* Zr2MgN3 in Pnma: DFT (r2SCAN) G-modulus 168 GPa, elastic modulus 405 GPa
* Zr2SiAsTe2 in P-4m2, (001) facet: DFT (r2SCAN) electron work function 4.59 eV
* BiSbTe2S in R3m: r2SCAN+D4 magnetic moment per atom 0.00 μB per atom
* NaSc3H14P8O24 in P-1: DFT (r2SCAN) D_calc 2.32 g/cm³, energy relative to the most stable decomposition products -3 meV/atom, cohesive energy per atom 4.80 eV per atom